{"compound": "Hf₄ZnMgN₆I₂", "space_group": "I4/mmm", "method": "PW91", "ΔE_mix vs. P4/mmm MgHf₂N₃I and P4/mmm ZnHf₂N₃I [meV atom⁻¹]": -1.020}